Calculated properties

Compound; Space group; Case; Functional; Energy relative to the unstrained cell [meV/atom]; Mean in-plane stress, positive in tension [GPa]
monoclinic Y2Sc3N5; C2/m; ε_biax = +3% in the (100) plane, all other strains zero; PET-MAD-S 1.6+D3(BJ) (machine-learned potential); 28.20; 11.23